{"compound": "rhombohedral CaZnCdTeO6", "space_group": "R3", "method": "AM05", "remark": "doubtful: it includes the strain energy of another functional's geometry", "ΔE_mix vs. R3 CaZn2TeO6 and R3 CaCd2TeO6 [meV/atom]": 30.90}